MoCl5 on an unpassivated Ge(100) wafer surface, p(2×2) with buckled dimers, adsorbed without dissociation, 0.78/nm² by r2SCAN+rVV10 -> deformation energy of the surface 1.24 eV, deformation energy of the adsorbate 2.02 eV, interaction energy of the deformed adsorbate and surface -6.61 eV, nonlocal dispersion term of the adsorption energy -0.54 eV, zero-point energy change on adsorption 0.01 eV, highest harmonic wavenumber of the adsorbate 391 cm-1
CH2OH(ads) → CHOH(ads) + H(ads) on Si-terminated TaSi2(10-12) by r2SCAN+rVV10//rev-vdW-DF2 (remark: not checked against measurements; the surface itself rearranges) -> reaction energy (each species adsorbed separately) 0.43 eV
WBr3(ads) → WBr2(ads) + Br(ads) on Si-terminated tetragonal WSi2(112) by r2SCAN+rVV10//rev-vdW-DF2 (remark: this method puts whole depositions too far uphill) -> reaction energy (each species adsorbed separately) -0.29 eV
Si, complex formed by substitutional As and the C interstitial, energetically preferred configuration in each charge state by DD-r2SCAN -> transition level above valence band (+1/0) 0.64 eV, pressure coefficient of the transition level's height above the valence band (+1/0) -7 meV/GPa, pressure coefficient of the transition level's depth below the conduction band (+1/0) -10 meV/GPa
the gas-phase reaction IrHF5 → IrF4 + HF by transition-state theory on PBE0-D3(BJ) (remark: not checked against measurements; a lower saddle may have been missed) -> log10 of the high-pressure rate constant in s⁻¹ (200 °C) 5.2, log10 of the high-pressure rate constant in s⁻¹ (300 °C) 6.7, log10 of the high-pressure rate constant in s⁻¹ (400 °C) 7.8
bare TiN(100) slab, reaction WCl5 → WCl4* + Cl* at a full inhibitor layer of aniline (bound by aniline → C6H6N* + ½ H2; 4.5 per nm²), 1.78 nm² supercell by rev-vdW-DF2//r2SCAN+rVV10 (remark: not checked against measurements; the top may be a constrained point on the way into the layer) -> transition-state energy (relative to the separated reactants) 0.90 eV, shift of the transition-state energy by the inhibitor (inhibited less uninhibited surface, each at its best site) 5.16 eV
amorphous indium gallium zinc oxide with an atomic ratio of In:Ga:Zn = 2:3:1, O atom (neighbours Ga at 1.84 Å (which has 4 O), In at 2.04 Å (6 O), In at 2.13 Å (6 O); 2.95 Å from the defect) at an O vacancy holding one H (charge +1; as H on metal; the missing O was bonded to 1 In and 2 Ga; nearest metals Ga at 1.8 Å, In at 2.2 Å, Ga at 2.9 Å, Ga at 3.4 Å and Ga at 3.6 Å) by HSE06 ΔSCF on r2SCAN geometries (remark: not checked against measurements; a learned potential made the glass; includes a lasting rearrangement of the glass; without the cell's charged background, about 0.2 eV higher per unit of positive charge) -> core-level O 1s binding-energy shift (relative to its element's mean in the defect-free film) -0.31 eV
amorphous InZnO_x (In/Zn = 1/3), O atom (bonded to 2 In and 2 Zn; 3.97 Å from the defect) at interstitial H (charge -1; as H on metal; nearest metals Zn at 1.8 Å, Zn at 1.9 Å, In at 2.1 Å, Zn at 2.9 Å and Zn at 3.0 Å) by r²SCAN (remark: such values missed their lab check; a learned potential made the glass; usually not the lowest form at this charge; the sign means little, as η is near 1) -> quadrupole coupling C_Q of ¹⁷O 3.00 MHz, field-gradient asymmetry η 0.96
Pd (Fm-3m), interstitial O, most stable site, O next to 4 Pd, O taken from O2 gas by PBEsol on rescaled r2SCAN geometries (remark: the same calculation in r2SCAN missed its lab check on heats of solution; run without spin, though r2SCAN would give the crystal moments) -> solution energy (without zero-point energy) 0.83 eV, solution energy (with zero-point energy from r2SCAN) 0.87 eV
splitting of CHCCHCC* into co-products CHCCH* and C2* on the (110) face of molybdenum by r2SCAN+rVV10//rev-vdW-DF2 (remark: not checked against measurements) -> reaction energy (each species adsorbed separately) -0.61 eV
the product complex of the gas-phase ligand exchange Hf(CH3O)4 + Si2H6 → HfH(CH3O)3 + CH3OSiH2SiH3, singlet by ωB97X-D3(BJ) -> Si-O distance (bond that the reaction forms) 1.74 Å, Si-O Mayer bond order (bond that the reaction forms) 0.79
AlCl3 adsorbate on a clean TaC(100) substrate, adsorbed without dissociation, 0.78/nm² by r2SCAN+rVV10 -> deformation energy of the surface 0.36 eV, deformation energy of the adsorbate 1.06 eV, interaction energy of the deformed adsorbate and surface -4.40 eV, nonlocal dispersion term of the adsorption energy -0.52 eV, zero-point energy change on adsorption 0.03 eV, highest harmonic wavenumber of the adsorbate 695 cm-1
NF3 adsorbate on a free graphene layer, adsorbed without dissociation, 0.77/nm² by r2SCAN+rVV10 -> shortest nonbonded distance from adsorbate F to surface C 3.28 Å, largest change in F-N bond length on adsorption 0.002 Å
surface reaction CH3NCH(ad) → CH3N(ad) + CH(ad) on Si-terminated MoSi2(10-11) (hexagonal phase) by rev-vdW-DF2 (remark: not checked against measurements) -> reaction energy (each species adsorbed separately) -0.29 eV
gaseous Cu(acac)(NMe3), acac: acetylacetonato by PBE0-D3(BJ) -> shortest Cu-O distance (centre to ligand) 1.859 Å, longest Cu-O distance (centre to ligand) 2.149 Å, Cu-N distance (centre to ligand) 1.953 Å, intrinsic atomic orbital charge on the central Cu 0.64 e, Bader charge on the central Cu 0.64 e
rocksalt-structured Al0.67Sc0.33N with substitutional In at a cation fraction of 8.33%, zero external stress, random alloy modelled by one Al28Sc16In4N48 SQS by DFT-LDA (remark: not checked against measurements) -> lattice constant a 4.231 Å
Ir on W's site in free-standing monolayer 2H-WSe2 by r2SCAN+rVV10 (remark: such values missed their lab check) -> transition level above valence band (0/-1) 1.21 eV, transition level below conduction band (0/-1) 0.49 eV, transition level relative to the vacuum level (0/-1) -4.13 eV, transition level above valence band (-1/-2) 2.20 eV, transition level below conduction band (-1/-2) -0.50 eV, transition level relative to the vacuum level (-1/-2) -3.15 eV
gas-phase ion-pair formation e⁻ + SiEt3Cl → SiEt2Cl⁻ + C2H5⁺ + e⁻ by PBE0-D3(BJ)//ωB97X-D3(BJ) (remark: not checked against measurements) -> thermochemical threshold energy at 0 K 10.32 eV
Sb occupying Si sites at the coincidence-lattice interface of tetragonal WSi2(110) against Ti-terminated TiN(111), area per solute 0.71 nm², supercell with 4:9 surface cells, rotation angle 0.2°, in-plane strains in TiN of 1.2% and 0.4% by r²SCAN (remark: this method missed its lab check; an idealized interface, with no sites tried inside the TiN; the conductor would break within itself first) -> Rice-Wang change in the work of separation per solute atom (negative if embrittling) (solute on the WSi2 fracture surface) -2.35 eV, change in the work of separation per area (solute on the WSi2 fracture surface) -0.53 J/m²
polar orthorhombic HfO2 (space group 29) with a cation-site Ti fraction of 6.25%, ε_biax = +2%, (001) film, one Hf30Ti2O64 SQS, monodomain, axes: 1 long, 3 along P (P = 0 in fluorite) by r²SCAN (remark: not checked against measurements) -> elastic constant C11 150 GPa, elastic constant C22 365 GPa, elastic constant C33 362 GPa, elastic constant C23 105 GPa, elastic constant C13 34 GPa, elastic constant C12 36 GPa
amorphous SiO2 with 4.1 OH per nm², reaction [C5H13O2Si]* + Ru(chd)(CO)3 → [C5H13O2Si]Ru(chd)(CO)2* + CO (Ru(chd)(CO)3 = tricarbonyl(1,3-cyclohexadiene)ruthenium) at a full inhibitor layer of trimethoxy(propyl)silane (bound by Si(nPr)(OMe)3 + H* → SiC5H13O2* + CH4O; 2.8 per nm²), 1.45 nm² cell by HSE06-D3(BJ)//r2SCAN+rVV10 (remark: not checked against measurements; one patch of a glass that a learned potential made; the slab has a lower form) -> reaction energy (from the separated reactants to the adsorbed products) 1.11 eV, reaction energy (from the separated reactants to the separated products) 1.23 eV
H_i defect in amorphous In-Ga-Zn oxide, cation ratio In:Ga:Zn = 2:2:1, simulation cell of 168 atoms, sample ID 5 by r²SCAN (remark: a learned potential made the glass; not checked against measurements; the RPA puts such levels lower in energy; the trap may ionise in a larger cell) -> transition level below conduction band (+1/-1, between each charge's most stable site) -0.84 eV
the aqueous oxidation of the Ge-H bond of Ge(SiH3)F2-H (a cluster model of SiGe) by HO2⁻, 3 further explicit waters, etchant at 1 mol/L, multistep oxidation by ωB97M-V/SMD//B3LYP-D4 (remark: this method missed its lab check; probably too high, as this functional overestimates saddles with a long O-O bond; ωB97M-V's barriers for Ge and SiGe are far above those from measured etch rates) -> Gibbs energy barrier at 25 °C (largest rise from the reactants or any minimum reached first, even off the path) 125.9 kJ/mol, log10 of the Eyring rate per bond in s⁻¹ (25 °C, 1 mol/L of etchant) -9.3, log10 of the second-order Eyring rate constant per bond in L mol⁻¹ s⁻¹ (25 °C, dilute limit) -1.7
polar o-ZrO2 co-doped on the cation sublattice with La (6.25%) and W (3.12%), zero external stress, random alloy modelled by one Zr29La2WO64 SQS by DFT-LDA -> mean static permittivity (at fixed strain) 26.6, static permittivity along the long axis a (at fixed strain) 22.6, static permittivity along b (at fixed strain) 29.2, static permittivity along the polar axis c (at fixed strain) 28.0
Rh (Fm-3m, #225), interstitial Ar (Ar(i)) diffusion by r²SCAN (remark: not checked against measurements; the small cell strains the interstitial, raising its energy; the small cell strains the saddle, raising its energy) -> migration barrier for diffusion in three dimensions (without zero-point energy) 0.61 eV, migration barrier for diffusion in three dimensions (with zero-point energy) 0.59 eV
cristobalite-like GeSe2 (I-42d, #122), As replacing Se by r2SCAN+rVV10 with HSE06 band edges (remark: this method missed its lab check on levels) -> zero phonon line (hole capture at charge -1) 1.27 eV, relaxation energy (hole capture at charge -1) 0.24 eV, mean phonon energy (hole capture at charge -1) 29 meV, lower bound on the Huang Rhys factor (hole capture at charge -1) 8.1, classical barrier to nonradiative capture (hole capture at charge -1) 1.12 eV, emission width at 300 K (hole capture at charge -1) 0.27 eV
F(O) substitutional point defect at the 180° domain wall with (010) wall plane in FE orthorhombic Pca2_1 HfO2, locally Pbca, tetragonal mode reversed, no shift of the polar layers, q = +1, 3-coordinate O site, defect at (0.25, 0.75, 0.25) in the nonpolar parent cell, 53 Å² of wall per defect by PBEsol on r2SCAN+rVV10 geometries (remark: not checked against measurements; uncorrected for its images' field, which can attract the wall) -> binding energy to the wall (positive if they attract) 0.001 eV, size of its energy difference between the two domains 0.000 eV
SiCl2N(C(CH3)(NCH3))(CH3)* → SiClN(C(CH3)(NCH3))(CH3)* + Cl* on the Ni-terminated δ-Ni2Si(100) surface (b < a < c) by harmonic transition-state theory on optB88-vdW//rev-vdW-DF2 (remark: the same calculation in rev-vdW-DF2 missed its lab check on barriers) -> log10 of the forward rate constant in s⁻¹ (200 °C) 7.9, log10 of the forward rate constant in s⁻¹ (300 °C) 8.6, log10 of the forward rate constant in s⁻¹ (400 °C) 9.1, log10 of the backward rate constant in s⁻¹ (300 °C, per site at unit coverages) 6.3
amorphous In-Ga-Zn oxide (In:Ga:Zn = 2:1:1), O atom (bonded to 1 In and 2 Ga; 3.93 Å from the defect) at an O vacancy (charge 0; the missing O was bonded to 1 In, 1 Ga and 1 Zn; nearest metals Ga at 1.5 Å, In at 1.9 Å, Zn at 2.5 Å, Ga at 3.4 Å and Zn at 3.5 Å) by HSE06 on r2SCAN geometries (remark: such values missed their lab check; a learned potential made the glass) -> quadrupole coupling C_Q of ¹⁷O 5.34 MHz
CsCl-type RhAl by TASK (remark: not checked against measurements) -> product ρλ of resistivity and mean free path (constant mean free path) 16.8 ×10⁻¹⁶ Ω m²
Pca2₁ ZrO2 with 3.12% Ba on cation sites, compensated by vacancies on 1.56% of O sites, (111) thin film under -1% biaxial strain, one quasirandom Zr31BaO63 supercell by DFT-LDA (remark: not checked against measurements) -> lattice constant a 5.210 Å, lattice constant b 4.999 Å, lattice constant c 5.034 Å
the reaction Ni(acac)2(g) + 4 SiH2I2(g) → NiSi2(s) + 2 CH3C(O)CHCCH2(g) + 2 SiI2(g) + H2(g) + 2 H2O(g) + 4 HI(g), acac: acetylacetonate by rev-vdW-DF2 (remark: this method missed its lab check, putting depositions too far uphill) -> electronic reaction energy 7.13 eV, reaction free energy with each gas at 1 bar (200 °C) 2.37 eV, reaction free energy with each gas at 1 bar (300 °C) 1.46 eV, reaction free energy with each gas at 1 bar (400 °C) 0.55 eV